Calculated properties

According to DFT-HSE06, CaZnSn in P63/mmc (on the lattice of BaZnSn) has a calculated band gap of 0.00 eV. According to DFT-HSE06, InTi3N in Pmmm, No. 47 has a calculated band gap of 0.00 eV. According to OFR2, α-rhombohedral B has a calculated band gap of 1.41 eV. Experiment gives B (phase not stated) a band gap of 1.5 eV (approximate). According to AM05, Al2PdAg in Fm-3m, No. 225 has a calculated band gap of 0.00 eV. At the DFT-HSE06 level, γ-CsPbI3 in Pnma (-0.5% biaxial strain in the (001) plane) shows a calculated band gap of 3.26 eV. According to vdW-DF-cx, Ir5Ni in P-6m2, No. 187 (on the lattice of NiCu5) has a calculated band gap of 0.00 eV. At the PBEsol+DMFT level, Ag3Ni5 in Cmmm, No. 65 (on the lattice of Pd5Ag3) shows a calculated band gap of 0.00 eV. At the TPSS level, HgCd2Se3 in Cc, No. 9 (-0.75% biaxial strain in the (001) plane) shows a calculated band gap of 0.21 eV.